First-principles data

Formula	Space group	Case	Functional	Remark	Result	measured
rock-salt SrO (001)	-	10.4 Å film	hybrid DFT (HSE06)	-	electron affinity (EA) 1.2 eV	SrO (Fm-3m): electron affinity = 1 eV
NbMoS₄	Pmma, #51	point defect Ta_Nb, 1 in 4	PBE+D3(BJ)	doubtful	density of electronic states g(E) within roughly 0.4 eV on either side of the Fermi level 0.446 states/eV per atom	-
Hg₂ZnS₂Se (112̄0)	P3m1, #156	8.3 Å film	DFT-PBE	-	specific surface energy 0.1 J/m^2	-
HfPdBi (110)	I4mm, #107	11.9 Å film	DFT-PBE	-	mean nearest-neighbour (NN) spacing 2.822 Å; separation of the film's two opposite outermost atomic planes 9.890 Å; minimum interatomic distance 2.609 Å	-